Simulation summary

| Crystal | Symmetry | Theory | E_f [eV/atom] |
|---|---|---|---|
| SrB2PbO6 | R-3 | r2SCAN meta-GGA | -2.37 |